Computed values

## Ga₃InAs₄ on −0.5%-strained GaAs (cation first)
VASP (LAK) results
remark: positive if it keeps its carrier in the second material
conduction band discontinuity: -0.260 eV